Calculated properties

- scission of surface-bound CH3CH(CH3)NC(C)NCH(CH3)CH3 into surface-bound CH3CH(CH3)NCC and CH3CH(CH3)N on the Co/Si termination of CoSi2(110): harmonic transition-state theory on optB88-vdW//rev-vdW-DF2 (remark: the same calculation in rev-vdW-DF2 missed its lab check on barriers) log10 of the forward rate constant in s⁻¹ at 200 °C 6.5, log10 of the forward rate constant in s⁻¹ at 300 °C 7.7, log10 of the forward rate constant in s⁻¹ at 400 °C 8.6, 300 °C reverse rate constant per site at unit coverages, log10(k/s⁻¹) 6.2
- cleavage of CH$_{3}$Cl* into CH$_{3}$* + Cl* on a D0₂₃ ZrAl$_{3}$(110) slab terminated by Al: harmonic transition-state theory on RPBE//rev-vdW-DF2 log10 of the forward rate constant in s⁻¹ at 200 °C 10.0, log10 of the forward rate constant in s⁻¹ at 300 °C 10.6, log10 of the forward rate constant in s⁻¹ at 400 °C 11.0, 300 °C reverse rate constant per site at unit coverages, log10(k/s⁻¹) -6.3, log10 γ at 300 °C, γ = reaction probability per gas-surface collision -4.3
- elementary step Rh(cyclo[CCHCHCHCH])(COD)* → Rh(COD)* + cyclo[CCHCHCHCH]* over Rh(100), cod: 1,5-cyclooctadiene: harmonic transition-state theory on r²SCAN+rVV10//rev-vdW-DF2 (remark: the same calculation in rev-vdW-DF2 missed its lab check on barriers; an adsorbate's ring lies on the surface, and has nearly left its metal) log10 of the forward rate constant in s⁻¹ at 200 °C 5.0, log10 of the forward rate constant in s⁻¹ at 300 °C 6.4, log10 of the forward rate constant in s⁻¹ at 400 °C 7.4
- elementary step Al(CH$_{3}$)$_{3}$* ⟶ Al(CH$_{3}$)$_{2}$* + CH$_{3}$* on RuAl(100) (Al termination) precovered with 1.9 PF$_{3}$/nm², 1.07 nm² cell: harmonic transition-state theory on rev-vdW-DF2 (remark: this method missed its lab check on clean surfaces' barriers; an adsorbed state may be short-lived) log10 of the forward rate constant in s⁻¹ at 200 °C 5.6, log10 of the forward rate constant in s⁻¹ at 300 °C 7.0, log10 of the forward rate constant in s⁻¹ at 400 °C 7.9
- CH$_{3}$OH* dissociation to CH$_{2}$OH* + H* on CO/Ir(111) with 7.8 CO species/nm², 1.03 nm² cell: harmonic transition-state theory on rev-vdW-DF2 (remark: this method missed its lab check on clean surfaces' barriers; the layer rearranges into a higher form than its reference, and a lower one may exist) log10 of the forward rate constant in s⁻¹ at 200 °C 3.3, log10 of the forward rate constant in s⁻¹ at 300 °C 5.0, log10 of the forward rate constant in s⁻¹ at 400 °C 6.1, 300 °C reverse rate constant per site at unit coverages, log10(k/s⁻¹) 5.1, log10 of the probability of reaction per impinging gas molecule at 300 °C, provided the layer does not block it -8.8
- CH$_{3}$CH$_{2}$OH* → CH$_{2}$CH$_{2}$OH* + H* on Ru(0001) precovered with 9.8 O/nm², 1.02 nm² cell: harmonic transition-state theory on rev-vdW-DF2 (remark: this method missed its lab check on clean surfaces' barriers) log10 of the forward rate constant in s⁻¹ at 200 °C 3.0, log10 of the forward rate constant in s⁻¹ at 300 °C 4.5, log10 of the forward rate constant in s⁻¹ at 400 °C 5.6, 300 °C reverse rate constant per site at unit coverages, log10(k/s⁻¹) 10.5
- step CNH* → NH* + C* on θ-CuAl$_{2}$(101) terminated by both Al and Cu: harmonic transition-state theory on rev-vdW-DF2 (remark: this method missed its lab check on barriers) log10 of the forward rate constant in s⁻¹ at 200 °C 3.3, log10 of the forward rate constant in s⁻¹ at 300 °C 5.0, log10 of the forward rate constant in s⁻¹ at 400 °C 6.2
- SiH$_{3}$CH$_{3}$(ads) → SiH$_{2}$CH$_{3}$(ads) + H(ads) on Mo$_{3}$Si(110) (Si termination, Si precoverage 8.9 nm⁻²), 1.35 nm² cell: harmonic transition-state theory on rev-vdW-DF2 (remark: this method missed its lab check on clean surfaces' barriers; the barrier may be too low, as DFT didn't follow the whole path) log10 of the forward rate constant in s⁻¹ at 200 °C 8.9, log10 of the forward rate constant in s⁻¹ at 300 °C 9.4, log10 of the forward rate constant in s⁻¹ at 400 °C 9.8, 300 °C reverse rate constant per site at unit coverages, log10(k/s⁻¹) 2.9, log10 γ at 300 °C, γ = reaction probability per gas-surface collision -2.1
- reaction Ni(dmap)2* → Ni(CH3N(CH3)CHCH(CH3)O)(dmap)* + H* on Ni/Si-terminated NiSi(111) precovered with 7.8 Ni per nm², 1.54 nm² cell, dmap: 1-dimethylamino-2-propoxide: harmonic transition-state theory on RPBE//rev-vdW-DF2 (remark: may be too fast, as any rise to the separated fragments isn't counted) log10 of the forward rate constant in s⁻¹ at 200 °C -5.4, log10 of the forward rate constant in s⁻¹ at 300 °C -2.2, log10 of the forward rate constant in s⁻¹ at 400 °C 0.0, log10 γ at 300 °C, γ = reaction probability per gas-surface collision -12.8
- reaction Ni(CH3CH(CH2)CH3)Cl* → NiCl* + CH3CH(CH2)CH3* on Al-terminated NiAl(100): harmonic transition-state theory on r²SCAN+rVV10//rev-vdW-DF2 (remark: the same calculation in rev-vdW-DF2 missed its lab check on barriers; the saddle has no imaginary mode on a rigid slab) log10 of the forward rate constant in s⁻¹ at 200 °C 7.5, log10 of the forward rate constant in s⁻¹ at 300 °C 8.4, log10 of the forward rate constant in s⁻¹ at 400 °C 9.1, 300 °C reverse rate constant per site at unit coverages, log10(k/s⁻¹) 7.1
- NH$_{2}$* + O* → NH* + OH* on the Si-terminated HfSi(210) surface (b < c < a): harmonic transition-state theory on rev-vdW-DF2 (remark: this method missed its lab check on barriers) log10 of the forward rate constant in s⁻¹ at 200 °C, per site at unit coverages 0.4, log10 of the forward rate constant in s⁻¹ at 300 °C, per site at unit coverages 2.5, log10 of the forward rate constant in s⁻¹ at 400 °C, per site at unit coverages 4.1, 300 °C reverse rate constant per site at unit coverages, log10(k/s⁻¹) 3.0
- CHCHCCHCHC(ads) → CHCCHCHC(ads) + CH(ads) on Pt(111): harmonic transition-state theory on r²SCAN+rVV10//rev-vdW-DF2 (remark: the same calculation in rev-vdW-DF2 missed its lab check on barriers) log10 of the forward rate constant in s⁻¹ at 200 °C 3.3, log10 of the forward rate constant in s⁻¹ at 300 °C 5.0, log10 of the forward rate constant in s⁻¹ at 400 °C 6.2, 300 °C reverse rate constant per site at unit coverages, log10(k/s⁻¹) 1.2